LAK with a full core hole on r²SCAN geometries run on amorphous ternary oxide containing indium and zinc in a mole ratio of 1 to 3, O atom (neighbours Zn at 1.97 Å (which has 4 O), Zn at 2.00 Å (4 O), Zn at 2.05 Å (4 O), Zn at 2.16 Å (4 O); 1.97 Å from the defect) at an O vacancy (charge +2; the missing O was bonded to 2 In and 2 Zn; nearest metals Zn at 1.8 Å, Zn at 2.4 Å, In at 2.6 Å, Zn at 2.6 Å and In at 2.7 Å) (remark: such values missed their lab check; a learned potential made the glass) finished: defect-induced shift of the same atom's O K-edge onset = -0.41 eV, shift in the center of gravity of the O K-edge absorption relative to the same atom without the defect = -0.26 eV